compound  symmetry  theory  density [g/cm³]  energy above competing phases [meV/atom]  cohesive energy [eV/atom]  states at Fermi level [per eV per atom]
YMgPd$_{2}$  Fm-3m, No. 225  r2SCAN  7.14  28  4.30  0.48